Computed values

We ran RPBE on a Pd substitutional on Sc (Pd_{Sc}) in Al₃Sc (Pm3̄m, No. 221) (remark: not checked against measurements) and found that its ΔEf relative to the most stable Pd site (Al-rich limit set by E_f = 0 for a native defect) is 0.00 eV, its ΔEf relative to the most stable Pd site (Sc-rich limit set by E_f = 0 for a native defect) is 2.96 eV and its relative formation energy of Pd (most stable site = 0) at chemical potentials midway between the two limits is 1.48 eV. When a Pd substitutional on Si (Pd_{Si}) in CoSi₂ (Fm3̄m, No. 225) is calculated with r²SCAN (remark: not checked against measurements), the ΔEf relative to the most stable Pd site (Co-rich limit set by E_f = 0 for a native defect) is 1.16 eV, the ΔEf relative to the most stable Pd site (Si-rich limit set by E_f = 0 for a native defect) is 2.57 eV and the relative formation energy of Pd (most stable site = 0) at chemical potentials midway between the two limits is 1.86 eV.